compound & case & method & remark & equilibrium charge state with E_F = E_VBM of Al₀.₂₅Ga₀.₇₅N [e] & favored charge state under n-type-limit conditions, E_F = E_C of Al₀.₂₅Ga₀.₇₅N [e] \\
\hline
aluminum vacancy (V_Al) in the vicinity of the Al₂O₃/Al₀.₂₅Ga₀.₇₅N(0001) interface & in Al₀.₂₅Ga₀.₇₅N, 3.4 Å from interface 1 (Al₀.₂₅Ga₀.₇₅N (0001), Ga face, against Al₂O₃), 4 N neighbours & HSE06 & one site in one model; shallow levels aren't counted; the defect moves or rebonds away from this site; a broken-symmetry spin state & 4 & -3 \\
Ga replacing Si near the interface of Si₃N₄ on the polar Al₀.₂₅Ga₀.₇₅N surfaces & a-Si₃N₄, 5.6 Å from interface 1 on metal-polar Al₀.₂₅Ga₀.₇₅N(0001), site with 4 N neighbours & TASK & one site in one model; shallow levels aren't counted; includes a wider rearrangement of the stack & 1 & -1 \\